amorphous In-Ga-Zn oxide (In:Ga:Zn = 1:1:2), Zn atom (bonded to 4 O; to 5 O without the defect; 2.32 Å from the defect) at interstitial H (charge +1; as a hydroxyl; nearest metals Zn at 2.3 Å, Zn at 2.6 Å, Zn at 2.6 Å, In at 2.7 Å and In at 2.8 Å) by DFT-r2SCAN (remark: not checked against measurements; a learned potential made the glass; without the cell's charged background, about 0.2 eV higher per unit of positive charge; with the core hole its sign may differ) => initial-state Zn 1s binding-energy shift (relative to its element's mean in the defect-free film) 0.45 eV, initial-state Zn 1s binding-energy shift (relative to the same atom without the defect) 0.12 eV